Computed values

| formula | space group | system | method | remark | result |
|---|---|---|---|---|---|
| monoclinic hafnia | No. 14 | Li_Hf center, N↑ − N↓ equivalent to 3 μB at q = +2 and 2 μB at q = +1 | DD-r2SCAN | the same atoms are lower as another defect; the spin is unsure | mass-weighted displacement ΔQ between the charge states (+2/+1) 3.39 amu^½ Å; largest displacement of an atom between the charge states (+2/+1) 0.15 Å |
| corundum (aluminum oxide) | - | Br_O center, N↑ − N↓ equivalent to 1 μB at q = 0 and 0 μB at q = -1 | HSE | one charge is never the lowest (negative U) | mass-weighted displacement ΔQ between the charge states (0/-1) 1.90 amu^½ Å; largest displacement of an atom between the charge states (0/-1) 0.20 Å |
| beta-Si3N4 | P63/m | Pt on Si's site, net spin 1 μB at charge -3 and 0 μB at charge -4 | HISS | an unsure charge correction | mass-weighted displacement ΔQ between the charge states (-3/-4) 4.65 amu^½ Å; largest displacement of an atom between the charge states (-3/-4) 0.30 Å |
| c-silicon | - | Pt_Si center, N↑ − N↓ equivalent to 0 μB at q = +2 and 1 μB at q = +1 | HSE | - | mass-weighted displacement ΔQ between the charge states (+2/+1) 2.16 amu^½ Å; largest displacement of an atom between the charge states (+2/+1) 0.11 Å |
| monoclinic zirconium dioxide | No. 14 | Rh_Zr center, N↑ − N↓ equivalent to 1 μB at q = -4 and 0 μB at q = -5, higher-lying local minimum at q = -4 | r²SCAN | one charge is never the lowest (negative U); it has rearranged away from the named sites | mass-weighted displacement ΔQ between the charge states (-4/-5) 7.05 amu^½ Å; largest displacement of an atom between the charge states (-4/-5) 0.67 Å |
| an O vacancy near the interface of Hf0.5Zr0.5O2/SiO2 on Si(001) | - | 0.4 Å into the amorphous SiO2 from interface 3, the second interface of SiO2 with Hf0.5Zr0.5O2, at a site bonded to 1 Hf + 1 Si + 1 Zr | HSE | one site in one model; one charge is only metastable; not converged with the cell's size; this method missed its lab check; includes rebonding | mass-weighted displacement ΔQ between the charge states (+2/0) 11.0 amu^½ Å |
| hexagonal gallium(III) nitride | - | V_N–Ca_Ga pair, N↑ − N↓ equivalent to 1 μB at q = +1 and 0 μB at q = 0 | DD-r2SCAN | - | mass-weighted displacement ΔQ between the charge states (+1/0) 3.87 amu^½ Å; largest displacement of an atom between the charge states (+1/0) 0.29 Å |
| 4H-SiC | P63mc | interstitial W, net spin 1 μB at charge +1 and 0 μB at charge 0 | r²SCAN | - | mass-weighted displacement ΔQ between the charge states (+1/0) 1.32 amu^½ Å; largest displacement of an atom between the charge states (+1/0) 0.10 Å |
| w-aluminum nitride | - | C_N center, N↑ − N↓ equivalent to 0 μB at q = +5 and 1 μB at q = +4, higher-lying local minimum at q = +4 | r²SCAN | it has rearranged away from the named sites; an unsure charge correction; one charge would lose its carrier to a band | mass-weighted displacement ΔQ between the charge states (+5/+4) 2.17 amu^½ Å; largest displacement of an atom between the charge states (+5/+4) 0.24 Å |
| interstitial H near the interface of amorphous Al2O3 on amorphous SiO2 | - | 0.3 Å into the amorphous SiO2 from interface 2, bonded to 1 O at charge +1, bonded to 1 Al at charge -1 | HSE | one site in one model; its depth differs with its charge; this method missed its lab check; includes rebonding | mass-weighted displacement ΔQ between the charge states (+1/-1) 13.0 amu^½ Å |
| low quartz (silicon dioxide) | - | Nb_Si center, N↑ − N↓ equivalent to 0 μB at q = +1 and 1 μB at q = 0 | HISS | - | mass-weighted displacement ΔQ between the charge states (+1/0) 3.08 amu^½ Å; largest displacement of an atom between the charge states (+1/0) 0.30 Å |
| cubic indium(III) oxide | - | Li_In center, at the In site with 6 O neighbors (average distance 2.19 Å), spin moment 1 μB in the -1 charge state and 0 μB in the -2 charge state | r²SCAN | one charge is never the lowest (negative U) | mass-weighted displacement ΔQ between the charge states (-1/-2) 2.46 amu^½ Å; largest displacement of an atom between the charge states (-1/-2) 0.16 Å |
| zinc-blende indium(III) phosphide | No. 216 | Ga_P center, N↑ − N↓ equivalent to 3 μB at q = +1 and 2 μB at q = 0 | DD-r2SCAN | the same atoms are lower as another defect; the spin is unsure | mass-weighted displacement ΔQ between the charge states (+1/0) 3.15 amu^½ Å; largest displacement of an atom between the charge states (+1/0) 0.12 Å |
| monoclinic IGZO | No. 10 | Hᵢ–V_Zn pair, no cation disorder, net spin moment per supercell 1 μB in charge state +2 and 0 μB in charge state +1 | HSE | - | mass-weighted displacement ΔQ between the charge states (+2/+1) 2.88 amu^½ Å; largest displacement of an atom between the charge states (+2/+1) 0.19 Å |
| H interstitial (H_i) near the interface, m-HfO₂(001) on a-SiO₂ | - | on the a-SiO₂ side, 4.4 Å from interface 2, bonds: 1 O at charge +1, 1 Si at charge -1 | HSE | one site in one model; its depth differs with its charge; this method missed its lab check; includes rebonding | mass-weighted displacement ΔQ between the charge states (+1/-1) 8.3 amu^½ Å |
| a Si dangling bond (backed by three O) near the interface of SiO2 on Si(001) (model 4) | - | 3.8 Å into the amorphous SiO2 from interface 1 | HSE | one site in one model; one charge is only metastable; this method missed its lab check; includes rebonding | mass-weighted displacement ΔQ between the charge states (+1/0) 6.2 amu^½ Å |